When the (010) surface of InBi (Pmmn) (11.3 Å slab) is calculated with vdW-DF-cx (remark: doubtful), the density of states within about 0.2 eV of the Fermi level is 0.576 states/eV per atom.